{"formula": "copper (Cu)", "sg": "#225", "case": "Al impurity on the (111) surface, vicinal (332) face without reconstruction, 11.7 Å terraces separated by close-packed B ledges (triangular microfacets), one Al solute per 7.6 Å of ledge, replacing an outermost-layer Cu atom at the foot of the ledge", "xc": "DFT (PBEsol)", "remark": "converged only to about 0.04 eV", "work function minus that of the bare surface [eV]": 0.05}
{"formula": "ruthenium (Ru)", "sg": "#194", "case": "Au impurity on the (0001) surface, B ledge (close-packed, triangular-microfacet riser) in an alternating A/B step train on the (01-19) vicinal plane, not reconstructed, 10.5 Å mean terrace width, one Au for each 8.1 Å of ledge, fcc-hollow gold adatom on the terrace", "xc": "DFT (PBEsol)", "remark": "converged only to about 0.04 eV", "work function minus that of the bare surface [eV]": -0.11}